Q: What does DFT (r2SCAN) give for H at an interstitial site in amorphous In-Ti oxide (In:Ti = 5:1 at. ratio) (charge state -1, H bonded to In (1.71 Å), closest O 2.27 Å away from H) (remark: a learned potential made the glass; this method's wavenumbers just missed their lab check)?
A: The highest harmonic vibrational frequency of H is 1855 cm-1 and the Bader charge of H is -0.35 e.

Q: What does DFT (r2SCAN) give for interstitial H in amorphous In-Sn-Zn oxide (In:Sn:Zn = 1:1:1) (charge -1, with H bonded to Zn at 1.71 Å, Zn at 1.72 Å, In at 2.07 Å, and 2.36 Å from the nearest O) (remark: a learned potential made the glass; this method's wavenumbers just missed their lab check)?
A: The highest harmonic vibrational frequency of H is 1398 cm-1 and the Bader charge of H is -0.45 e.

Task: estimate the DFT (r2SCAN) result for an H-occupied O vacancy in amorphous Sn-Zn oxide with Sn:Zn = 1:1 (H bound to Zn/Sn at 1.87/1.93 Å, q = +1, no O closer to H than the one at 2.89 Å) (remark: a learned potential made the glass; this method's wavenumbers just missed their lab check).
Answer: highest harmonic vibrational frequency of H 1194 cm-1 and Bader charge of H -0.46 e

Q: What does DFT (r2SCAN) give for H at an interstitial site in amorphous In-Si-Zn oxide (In:Si:Zn = 3:1:2 at. ratio) (charge: -1, H–Zn bonds: 1.60 Å and 1.67 Å, nearest O to H: 2.42 Å) (remark: a learned potential made the glass; this method's wavenumbers just missed their lab check)?
A: The highest harmonic vibrational frequency of H is 1959 cm-1 and the Bader charge of H is -0.44 e.